ordered Hf₀.₅Zr₀.₂₅Ti₀.₂₅N in Cmmm, orthorhombic was studied in vdW-DF-C09 (remark: doubtful: the k-mesh, or the interpolation on it, may be too coarse), where its average DOS within approximately ±0.2 eV of the Fermi level equals 0.383 states/eV per atom.

Within AM05, S₂Sc₃ in R-3m, rhombohedral is found to have an average DOS within approximately ±0.2 eV of the Fermi level of 0.966 states/eV per atom.

Within LDA, Sr2Au in Fm-3m is found to have an average DOS within approximately ±0.2 eV of the Fermi level of 0.987 states/eV per atom, an average Fermi velocity of 3.886 10⁵ m/s, a G_Hill of 8.33 GPa, a Young's modulus (Voigt–Reuss–Hill average) of 22.95 GPa, an elastic stiffness c11 of 61.66 GPa and an elastic stiffness c12 of 15.74 GPa.

Ba₂Cu₃Se₅ in Cmmm, orthorhombic was studied in optPBE-vdW, where its average DOS within approximately ±0.2 eV of the Fermi level equals 0.386 states/eV per atom.